Computed values

pristine W(110), bis(cyclopentadienyl)dimethylhafnium adsorbed on a full inhibitor layer of butanethiol (bound by BuSH → C4H9S* + ½ H2; 6.1 per nm²), 1.48 nm² supercell | r2SCAN+rVV10 (remark: not checked against measurements) | molecular adsorption energy, E(surface + molecule) − E(surface) − E(molecule) -0.44 eV
TiN(111), with a full layer of O in the places of the next N, and H on one O in three, carrying the product of O-H* + MoOF4 → O-MoOF3* + HF, H2 adsorbed, 0.93 nm² cell | optB88-vdW//r2SCAN+rVV10 (remark: not checked against measurements) | molecular adsorption energy, E(surface + molecule) − E(surface) − E(molecule) -0.13 eV